Simulation summary

compound & space group & system & functional & result \\
\hline
Yb3Ge5 & P-62m & - & r²SCAN & mean atomic volume 21.4 A^3/atom \\
ZrPd2Pt5 & I4/mmm & - & PBEsol + spin-orbit coupling & ħω_p,a 3.6 eV; c-axis plasma frequency 1.8 eV \\
LaY₃Sc₄O₁₂ & Pm & p-type conduction & r²SCAN + spin-orbit coupling & Seebeck coefficient (1e+18 cm⁻³ doping, 300 K) 618 μV K⁻¹; Seebeck coefficient (1e+19 cm⁻³ doping, 300 K) 421 μV K⁻¹; Seebeck coefficient (1e+20 cm⁻³ doping, 300 K) 242 μV K⁻¹; Seebeck coefficient (1e+21 cm⁻³ doping, 300 K) 121 μV K⁻¹ \\
KPO₂NH & R-3 & P 2p3/2 core level & HSE06 & binding energy below the valence band edge 129.92 eV \\